Calculated properties

Crystal; Symmetry; Method; States at the Fermi level per eV per atom of its element (Ca 3d); States at the Fermi level per eV per atom of its element (Rh 4d); States at the Fermi level per eV per atom of its element (Bi 6s); States at the Fermi level per eV per atom of its element (Bi 6p)
Ca2RhBi2; C2/m; r2SCAN+rVV10; 0.35; 0.83; 0.038; 0.51